DFT results

When a single Rh adatom on Rh(111) with 25% of the surface-layer atoms replaced by Co is calculated with GGA-PBEsol (remark: the added element's arrangement is assumed), the shortest interatomic distance to Rh at the top of the lowest hopping barrier is 2.38 Å, the hTS of the easiest hop (zero at the clean surface's outermost atom) is 1.87 Å, the Bader charge at the saddle point of the lowest-barrier hop is -0.02 e and the magnitude of the adatom's Hirshfeld spin moment at the transition state of the lowest-barrier hop is 0.62 μ_B.